DFT results

aqueous deprotonation with ligand loss [La(SO4)(H2O)8]⁺ → [La(SO4)(OH)(H2O)6] + H2O + H⁺, ligand, in any protonation state: sulfate by r²SCAN-D4/SMD//B3LYP-D4 with 12 explicit outer waters (remark: the same calculation in ωB97M-V/SMD missed its lab check; the method's mean absolute error on like measurements is 2.6 log units) -> acid dissociation constant (pKa) at 25 °C 6.1
amorphous Al2O3 with an amorphous ZrO2 overlayer, Al atom (bonded to 4 O at 1.76 to 1.95 Å and 1 Zr at 3.20 Å; 1.8 Å from the defect's centre; 1.0 Å into the amorphous Al2O3 from the interface) at an O vacancy (charge +1; spin moment 1 μB; 0.5 Å into the amorphous Al2O3 from the interface) in a stack by r²SCAN ΔSCF on HSE06 geometries (remark: atoms' shifts narrowly missed their lab check; one small model of the interface; the mean of any spin-split line; includes a move of the unpaired electrons, which photoemission may not show; the frozen core made Al's shifts 12% off in test molecules) -> Al 2p core-electron binding energy shift (ΔCEBE), zeroed at the interior average of the amorphous Al2O3 film without the defect -0.78 eV
the reaction ZrI4* → ZrI3* + I* on Al-terminated D023-ZrAl3(110) by harmonic transition-state theory on optB88-vdW//rev-vdW-DF2 (remark: the same calculation in rev-vdW-DF2 missed its lab check on barriers) -> log10 k_fwd (s⁻¹) at 200 °C 7.1, log10 k_fwd (s⁻¹) at 300 °C 8.1, log10 k_fwd (s⁻¹) at 400 °C 8.9, lg(k_rev/s⁻¹) at 300 °C, site-normalised, unit coverages 8.1, log10 of the reaction probability per gas-surface collision at 300 °C 0.0
single Al adatom on Si(100)-(2×1), with one OH and one H on each dimer, and every OH on the same side of the row by transition-state theory on HSE06//r²SCAN+rVV10 with r²SCAN+rVV10's prefactor (remark: the same calculation in r2SCAN+rVV10 missed its lab check on barriers; the adatom is only metastable, as it can react with the surface; may depend on the cell and k-mesh) -> k_hop,2 per path, second-easiest direction (T = 25 °C) 59 s⁻¹, k_hop,2 per path, second-easiest direction (T = 100 °C) 11000 s⁻¹, k_hop,2 per path, second-easiest direction (T = 250 °C) 4.1e+06 s⁻¹, k_hop,2 per path, second-easiest direction (T = 400 °C) 1.1e+08 s⁻¹
an N vacancy near the interface of Al2SiO5 on GaN(0001), 6.1 Å into the GaN from interface 2, the N face, (000-1), of GaN against Al2SiO5, at a site bonded to 4 Ga, Fermi level at the VBM of GaN, against N2 molecules by HSE (remark: one site in one model; not converged with the cell's size; an unsure charge correction; not checked against measurements) -> ΔH_f (q = +3) -1.04 eV
a Si vacancy near the interface of pseudomorphic Ge on Si(001), 2.1 Å into the Si from interface 1, at a site bonded to 4 Si by HSE (remark: one site in one model; one charge is only metastable; the defect moves or rebonds away from this site; a nearby site is lower; a lower state of another sort isn't counted; this method missed its lab check; includes rebonding) -> vertical trap level E_T − E_V(Ge) for charge 0 → -1 0.02 eV, vertical trap level E_T − E_V(Ge) for charge -1 → 0 -0.26 eV, mass-weighted displacement ΔQ between charge states 0 and -1 12.9 amu^½ Å
alpha-quartz SiO2 (space group P3221), C on Si's site next to S on O's site, charge -1, spin 1/2, about C1 symmetry, nucleus: Si with 4 O at 1.61 to 1.63 Å, 2.62 Å from the atom with the most spin by HSE (remark: a lower, rearranged state exists; the isotropic part lacks core polarization) -> ²⁹Si a_iso -5.91 MHz, b(²⁹Si) (A∥ = a + 2b) -1.64 MHz
F on O's site in amorphous In-Ga-Zn oxide (In:Ga:Zn = 1:3:6) by HSE (remark: a learned potential made the glass; not checked against measurements) -> site-to-site spread (1σ) in the reaction energy of filling V_O from ½F2 (empty q = 0, filled q = +1, E_F at the CBM) 0.37 eV
wurtzite GaN (0001) slab model (space group P63mc, 6 cation layers, no substrate), 2×2 lateral cell of 35 Å², positive face decorated with OH⁻ and negative face with H⁺, 3 per face per cell by r²SCAN+rVV10 (remark: not checked against measurements) -> mean distance from NH to its 3 neighboring cations at the surface with positive polarization charge 2.05 angstrom, average Bader charge of NH coordinated to 3 cations on the positively polarized surface -1.05 e, mean distance from NH2 to its 2 neighboring cations at the surface with positive polarization charge 2.06 angstrom, average Bader charge of NH2 coordinated to 2 cations on the positively polarized surface -0.54 e
(010)-oriented β-Ga2O3 with a hydroxylated surface (terminal OH: 5.8 × 10¹⁴ cm⁻², bridging OH: 5.8 × 10¹⁴ cm⁻²), C atom (in CH3O3S; bonded to 3 H and S) of the adsorbed product of the step OH* + MeSO3H → O3SMe* + H2O, adsorption density 0.73 nm⁻² by r²SCAN ΔSCF on r²SCAN+rVV10 geometries (remark: its lab check passed, but had no case like this; the product may have lower forms) -> C 1s binding energy (referenced to the vacuum level of the adsorbate-free surface, calibrated to one measured line) 290.69 eV
amorphous In-Zn oxide (In:Zn = 1:2), O atom (bonded to 1 In and 4 Zn; to 1 In and 3 Zn without the defect; 2.85 Å from the defect) at an O vacancy (charge +2; the missing O was bonded to 1 In and 3 Zn; nearest metals Zn at 1.9 Å, Zn at 2.3 Å, In at 2.3 Å, Zn at 2.6 Å and Zn at 2.9 Å) by HSE06 on r²SCAN geometries (remark: such values missed their lab check; a learned potential made the glass; the sign means little, as η is near 1) -> ¹⁷O quadrupolar coupling constant C_Q 2.54 MHz
ordered Mg0.75Cd0.25Te (space group P-43m), phosphorus replacing cadmium, ordered alloy by r²SCAN+rVV10 with HSE06 band edges (remark: a charge may not be stable) -> zero-phonon energy for hole capture at a centre of charge 0 1.52 eV, E_rel (h⁺ capture at q = 0) 0.75 eV, avg. phonon energy (h⁺ capture at q = 0) 23 meV, lower limit of the Huang-Rhys parameter for hole capture at q = 0 33.2, classical hole capture barrier from the configuration coordinate diagram (initial charge 0) 0.20 eV, PL FWHM (300 K, hole capture, initial charge 0) 0.48 eV